Computed values

[DFT (r2SCAN)] non-crystalline InGaZnO₄, O atom (bonded to 1 In, 2 Ga and 1 Zn; 3.80 Å from the defect) at interstitial H (charge +1; as a hydroxyl; nearest metals Zn at 2.2 Å, In at 2.5 Å, In at 2.6 Å, Ga at 2.6 Å and In at 2.7 Å) (remark: such values missed their lab check; a learned potential made the glass): ¹⁷O quadrupole coupling constant (C_Q) = 3.71 MHz, η (EFG) = 0.69